Compound & Symmetry & Case & Method & Remark & Result & measured \\
\hline
Ta2NbCrV2C4 & Pm & - & GGA-PBE & - & total magnetic moment per atom 0.03 μB per atom & - \\
GaB5P3As3 & P3m1 & - & PET-OMat-S (machine-learned potential) & - & shear modulus (VRH average) 87.33 GPa; VRH-averaged elastic modulus E 212.0 GPa; elastic constant C$_{11}$ 245.7 GPa; elastic constant C$_{12}$ 52.64 GPa; elastic constant C$_{13}$ 61.76 GPa; elastic constant C$_{33}$ 270.1 GPa & - \\
Pb$_{2}$InVO$_{6}$ & Pmm2 & - & DFT-LDA & doubtful & electron effective mass 1.29 m₀ & - \\
HfNb$_{2}$N$_{3}$ & Immm & - & GGA-PBEsol & - & heat of formation -1.50 eV per atom & - \\
CdZnNI & R3m & - & SevenNet-0 (machine-learned potential) & - & elastic constant C$_{11}$ 69.30 GPa; elastic constant C$_{12}$ 55.16 GPa; elastic constant C$_{13}$ 3.75 GPa; elastic constant C$_{33}$ 11.56 GPa; elastic constant C$_{44}$ -0.43 GPa & - \\
BiInTe$_{3}$ & - & free-standing 2D crystal & SCAN & doubtful & ionisation energy 5.30 eV & - \\
ordered Zr$_{0.25}$Ti$_{0.75}$S$_{2}$ & C222 & -0.5% (001) biaxial strain & r²SCAN & - & lattice parameter a 6.885 angstrom; lattice parameter b 10.50 angstrom; lattice parameter c 6.952 angstrom; crystal density 3.247 g/cm3; average nearest-neighbor distance 2.413 angstrom; shortest Zr–neighbor distance in the first coordination shell 2.514 angstrom & - \\
SnNiPF & P4/mmm & - & GGA-PBE & - & total magnetic moment per atom 0.19 μB per atom & - \\
ilmenite-type silver bismuthate & - & uniaxial ε_[0001] = +3.6%, ε$_{⊥}$ = 0 & PET-OMat-S (machine-learned potential) & - & E(ε) − E(0) 4.486 meV per atom; uniaxial stress σ (positive in tension) 2.464 GPa & - \\
GaAl$_{2}$NP$_{2}$ & I$\bar{4}$m2 & keeping the InAl$_{2}$NP$_{2}$ lattice & r²SCAN & - & theoretical E$_{g}$ (direct) 0.671 eV & - \\
ordered In$_{0.75}$Al$_{0.25}$N & R$\bar{3}$m & - & r²SCAN & - & heat of formation -0.19 eV per atom & - \\
hawleyite (cadmium monosulfide) & - & - & optB88-vdW & - & shear modulus (VRH average) 15.99 GPa; VRH-averaged elastic modulus E 43.91 GPa; elastic constant C$_{11}$ 69.29 GPa; elastic constant C$_{12}$ 51.79 GPa; elastic constant C$_{44}$ 23.93 GPa & CdS (hexagonal, P63mc): shear modulus = 15 GPa (polycrystal, 293 K), Young's modulus = 42 GPa (polycrystal, 293 K) \\
Ge$_{2}$Si & C2/m & +1% (001) biaxial strain & GW (G₀W₀@PBEsol) & - & theoretical E$_{g}$ (direct) 1.446 eV & - \\
Ti$_{2}$CO$_{2}$ & I$\bar{4}$m2 & +2.4% (110) biaxial strain & PET-OMat-S+D3(BJ) (machine-learned potential) & - & volume 12.4 A^3/atom & - \\
CdZnS2 & P3m1 & - & GW (G₀W₀@PBE) & - & theoretical bandgap 2.25 eV & - \\
MnFePtNi & Pmmm & -3% uniaxial strain along [100] & PET-OMat-S (machine-learned potential) & - & E(ε) − E(0) 4.001 meV per atom; uniaxial stress σ (positive in tension) -3.326 GPa & - \\
AlSb (aluminium antimonide) & - & free-standing 2D crystal & GGA-PBEsol & - & ionisation energy 5.15 eV & - \\
LiCuNiO2 & No. 62 & - & PBE+U & - & lattice parameter a 5.784 angstrom; lattice parameter b 2.920 angstrom; lattice parameter c 12.42 angstrom & - \\
Ag11CuSn4 & Pmm2 & -1.2% biaxial strain in the (001) plane & GGA-PBE & - & longest center-to-vertex distance in the Sn coordination polyhedron 3.113 angstrom; strain along the (001) plane normal 1.301 % & - \\
RuFe3Si4 & R3 & -1% biaxial strain in the (0001) plane & PET-OMat-S (machine-learned potential) & - & volume 11.5 A^3/atom & - \\
CdMnCl$_{4}$ & - & free-standing 2D crystal, ΔL/L$_{0}$ = +2% along the in-plane direction orthogonal to a shortest lattice vector, other dimensions clamped & GGA-PBE & doubtful & electron effective mass 1.03 m₀ & - \\
ZrMoN$_{2}$ & P$\bar{6}$m2 & (0001) plane strained biaxially by +1%, remaining dimensions unchanged & GGA-PBEsol & without LO-TO splitting & highest optical phonon frequency at Γ 586 cm⁻¹ & - \\
lacunar spinel V$_{4}$GaS$_{8}$ & F$\bar{4}$3m & - & GGA-PBEsol & - & total magnetic moment per atom 0.33 μB per atom & saturation moment per atom = 0.062 μB \\
ThTi2O6 & C2/c & - & GGA-PBEsol & - & direction-averaged optical dielectric constant 5.775; directionally averaged long-wavelength refractive index 2.403 & - \\
TiVI$_{6}$ & P$\bar{3}$1m & uniaxially strained by +1% along [0001] & r2SCAN+rVV10 & - & total magnetic moment per atom 0.38 μB per atom & - \\
GeSe (germanium(II) selenide) & P6$_{3}$/mmc & - & rev-vdW-DF2 & - & crystal density 5.487 g/cm3; average nearest-neighbor distance 2.846 angstrom; lattice parameter a 3.903 angstrom; lattice parameter c 6.954 angstrom; shortest distance between germanium and a neighbouring atom 2.846 angstrom & GeSe (orthorhombic, Pnma): density = 5.56 g/cm³ \\
CuAu-I Al$_{0.5}$Ga$_{0.5}$As & - & - & GGA-PBE & - & hole effective mass m$_{h}$* harmonically averaged over directions 0.134 m₀ & - \\
ordered Ta$_{0.375}$Nb$_{0.625}$ & Pmmm & keeping the Ta$_{3}$Mo$_{5}$ lattice & r²SCAN & - & average nearest-neighbor distance 2.762 angstrom; mean bond length between the Nb site and its 8 nearest neighbours 2.774 angstrom & - \\
CoTe2 & - & sheet & GGA-PBEsol & - & work function φ 4.93 eV & - \\
ZrSnS$_{4}$ & P$\bar{4}$m2 & - & GGA-PBEsol & - & volume 21.0 A^3/atom & - \\
delta-hafnium(III) nitride & - & - & GGA-PBE & - & N(E) within ~0.2 eV of E$_{F}$ 0.301 states/eV per atom; Fermi-surface average of v$_{F}$ 10.88 10⁵ m/s & - \\
TaCrC$_{2}$ & P$\bar{6}$m2 & 5 GPa & GGA-PBE & - & N(E) within ~0.2 eV of E$_{F}$ 0.658 states/eV per atom; Fermi-surface average of v$_{F}$ 3.591 10⁵ m/s & - \\